## nitrogen at the Σ9 (221)[1-10] symmetric tilt grain boundary in fcc iridium, one solute atom per 0.89 nm²
DFT (r2SCAN) results
remark: not checked against measurements
free-surface segregation energy from an interstitial site in bulk Ir (negative if bound), solute left where the cleavage finds it: -3.16 eV